Computed values

When a Si atom (in H3OSi; bonded to 2 H and O, and to 2 O of the surface) of the adsorbed product of the step O-SiH2(NEt2)* + H2O → O-SiH2(OH)* + HNEt2 (earlier: SiH2(NEt2)2 binds at O-H and loses NEt2 as HNEt2) on hydroxylated monoclinic HfO2(-111), with 2.3 terminal OH and 2.3 bridging OH per nm² (coverage 0.76 per nm²) is calculated with PBEsol ΔSCF on r²SCAN+rVV10 geometries (remark: not checked against measurements; the product may have lower forms), the core-level Si 2p3/2 binding-energy shift (relative to Si bonded to 2 H and 2 N in gaseous SiH2(NEt2)2) is 0.43 eV.